O_As near the interface of Al2O3 on In0.5Ga0.5As(001) with As termination, 4.4 Å beneath the top (001) surface of In0.5Ga0.5As, As-terminated, in contact with Al2O3, interface 1
functional: r2SCAN
remark: one site in one model; shallow levels aren't counted
stable charge from the valence band maximum to the conduction band minimum of In0.5Ga0.5As: 1 e